| Compound | Case | Functional | Result |
|---|---|---|---|
| layered hexagonal (held flat) GaN with Zn on 8.33% of the cation sites and Hf on 8.33% of the cation sites | clamped to the wurtzite phase's (0001) plane at -2% biaxial strain, one quasi-random Ga40Zn4Hf4N48 cell | r2SCAN+rVV10 | effective coordination number around Ga 3.1; mean bond length at Ga sites 1.827 Å; effective coordination number around Zn 3.0; mean bond length at Zn sites 1.877 Å; effective coordination number around Hf 3.9; mean bond length at Hf sites 2.004 Å |
| zinc blende GaN with As on 4.17% of the anion sites | stress-free, Ga48N46As2 cell | r2SCAN+rVV10 | effective coordination number around Ga 3.9; mean bond length at Ga sites 1.958 Å; effective coordination number around N 4.0; mean bond length at N sites 1.953 Å; effective coordination number around As 4.0; mean bond length at As sites 2.263 Å |